Calculated properties

At the r²SCAN level, In₃LiP₂Te₂ (P4̄m2) shows a volume of 29.1 Å³ per atom.
According to DD-RSH-CAM, MnTiCl6 (R-3) (+3.38% shear strain between [11-20] and [0001]) has a largest spin moment on one atom of 4.670 μB.
According to BLYP, CoLaH₆ (R3̄m) has a volume of 8.9 Å³ per atom.
At the r²SCAN level, Hf₅Te₄ (I4/m) (+0.5% biaxial strain parallel to (001)) shows a density of states within about 0.2 eV of the Fermi level of 0.530 states/eV per atom, an energy relative to the unstrained cell of 0.467 meV/atom and a mean in-plane stress, positive in tension of 0.492 GPa.